crystal & case & theory & remark & result \\
\hline
crystalline AlAs (F-43m) containing 6.25 Si_As impurities per hundred As sites (1.4×10²¹ cm⁻³) & neutral dopants in a periodic supercell, undoped r2SCAN lattice parameters, without SOC & HSE06 on r²SCAN geometries & not checked against measurements & root-mean-square matrix element for hole scattering by dopants, multiplied by the cell volume, at wavevector transfer 0.78 Å⁻¹ and 0.18 eV from the band edge 120 eV Å³ \\
Si0.5Ge0.5(100)-(2×1) with the single dangling bond of every dimer atom passivated by H & band of the rock of CH3 bonded to C (mixed with the rock of CH2 bonded to C and N; one mode per cell) at the reacting site after the step Si-H* + Hf(NEtMe)4 → Si-Hf(NEtMe)3* + HNEtMe, slab model with a cell area of 1.2 nm² & PBEsol & one random arrangement of the alloy; the product may have lower forms & ω_harm 762 cm^-1 \\